According to r2SCAN+rVV10, Mg3AgSb3 (P3m1) has a ρ of 5.09 g/cm3, a decomposition energy ΔE_d (compound minus competing phases) of 33 meV per atom, an atomisation energy per atom of 2.75 eV/atom and a total DOS at the Fermi energy of 0.09 per eV per atom.